Simulation summary

Calculations on Sn on Ga's site near the interface of amorphous SiO2 on β-Ga2O3(-201) (at a depth of 2.6 Å inside the β-Ga$_2$O$_3$, measured from interface 1) with TASK (remark: one site in one model; shallow levels aren't counted) yield a stable charge across the gap of β-Ga2O3 of 1 e. With HSE06, we obtain for Mg on Ga's site with added H near the interface of amorphous Al2O3 on β-Ga2O3(-201) (at a depth of 2.2 Å inside the β-Ga$_2$O$_3$, measured from interface 1) (remark: one site in one model; shallow levels aren't counted; its depth differs with its charge) a stable charge across the gap of β-Ga2O3 of 0.00 e.